[r2SCAN+rVV10] hydroxylated alpha-Al2O3 (0001) carrying 15.3 × 10¹⁴ bridging OH/cm², band of the bend of OH bonded to two Al (mixed with the Mo-O stretch of O bonded to Al and Mo; the 2nd highest in wavenumber of 4 such; one mode per cell) at the reacting site after the step O-H* + MoCl5 → O-MoCl4* + HCl, lateral cell size 1.4 nm² (remark: the product may have lower forms): share of the named motion in the band = 61 %
[r2SCAN+rVV10] α-cristobalite SiO2(101) with 4.9 single silanols per nm², band of the symmetric N-C stretch of CH3 bonded to N (mixed with the rock of CH3 bonded to N; one mode per cell) at the reacting site after the step O-H* + Mo(NtBu)2(NMe2)2 → O-Mo(NtBu)2(NMe2)* + HNMe2, 1.6 nm² cell (remark: the product may have lower forms): share of the named motion in the band = 67 %